Relaxed structures from a DFT study of the recoil ejection of Cl from the surface of initially bare Ge(100), with buckled dimers (p(2×2)), then modified (added Cl: 12.5 per nm²)

They can include metastable forms, forms that only their symmetry keeps from distorting, and reference structures, such as a clean host or a free molecule. Many lattices were held, and may come from another functional. Learned potentials proposed many of the starting structures, and made any amorphous part.

A slab (16 Cl, 56 Ge and 16 H atoms), relaxed in r2SCAN with the first 32 atoms held:
88
Lattice="11.3135 0 0 0 11.3135 0 0 0 27.2" pbc="T T F"
H 3.683 0.842 2.007
H 9.322 0.855 2
H 4.815 1.974 2.007
H 10.459 1.992 2
H 0.855 3.665 2
H 6.498 3.683 2.007
H 1.992 4.802 2
H 7.63 4.815 2.007
H 3.665 6.511 2
H 9.34 6.498 2.007
H 4.802 7.649 2
H 10.472 7.63 2.007
H 0.842 9.34 2.007
H 6.511 9.322 2
H 1.974 10.472 2.007
H 7.649 10.459 2
Ge 2.828 0 2.938
Ge 8.485 0 2.938
Ge 0 2.828 2.938
Ge 5.657 2.828 2.938
Ge 2.828 5.657 2.938
Ge 8.485 5.657 2.938
Ge 0 8.485 2.938
Ge 5.657 8.485 2.938
Ge 1.414 1.414 4.353
Ge 7.071 1.414 4.353
Ge 4.243 4.243 4.353
Ge 9.899 4.243 4.353
Ge 1.414 7.071 4.353
Ge 7.071 7.071 4.353
Ge 4.243 9.899 4.353
Ge 9.899 9.899 4.353
Ge 8.525 2.792 5.697
Ge 2.868 8.448 5.697
Ge 11.309 0.014 5.769
Ge 2.798 2.85 5.78
Ge 0.007 5.644 5.814
Ge 5.652 5.67 5.769
Ge 8.455 8.506 5.78
Ge 5.664 11.301 5.814
Ge 7.13 4.197 7.046
Ge 1.473 9.854 7.046
Ge 4.215 1.438 7.177
Ge 9.877 1.444 7.208
Ge 4.221 7.1 7.208
Ge 9.872 7.095 7.177
Ge 1.409 4.223 7.307
Ge 7.066 9.879 7.307
Ge 5.696 2.871 8.487
Ge 8.425 5.641 8.521
Ge 0.04 8.527 8.487
Ge 2.768 11.298 8.521
Ge 8.463 0.064 8.697
Ge 2.806 5.721 8.697
Ge 11.209 2.869 8.759
Ge 5.552 8.526 8.759
Ge 0.901 0.876 9.819
Ge 4.787 4.725 9.778
Ge 6.558 6.532 9.819
Ge 10.443 10.382 9.777
Ge 7.003 1.526 10.039
Ge 1.346 7.183 10.039
Ge 9.744 4.367 10.144
Ge 4.087 10.023 10.144
Ge 5.651 0.067 11.472
Ge 11.307 5.723 11.472
Ge 8.366 2.897 11.565
Ge 2.709 8.553 11.565
Cl 4.697 3.743 11.745
Cl 10.354 9.4 11.745
Cl 1.834 0.877 11.793
Cl 7.491 6.533 11.793
Cl 1.467 4.16 11.889
Cl 7.124 9.816 11.887
Cl 9.844 1.394 12.196
Cl 4.188 7.051 12.196
Ge 5.595 1.1 13.753
Ge 7.259 2.978 13.821
Ge 11.251 6.757 13.753
Ge 1.601 8.635 13.821
Cl 3.703 1.804 14.486
Cl 9.358 7.462 14.486
Cl 6.343 4.755 14.593
Cl 0.686 10.412 14.593
Cl 0.574 5.255 15.153
Cl 6.234 10.912 15.152
Cl 8.761 2.494 15.284
Cl 3.102 8.15 15.284
